First-principles data

r2SCAN meta-GGA gives SrAlSbTe₄ [P2₁/c, monoclinic] an E_form of -0.8 eV atom⁻¹. r2SCAN meta-GGA gives MgSn [P4/mmm, tetragonal] an atomic volume of 23 Å^3/atom.